{"formula": "InN(10-10) with an Al(100) overlayer", "xc": "r2SCAN+rVV10", "shortest distance across [Å]": 1.87, "interface dipole [eV]": -0.0417}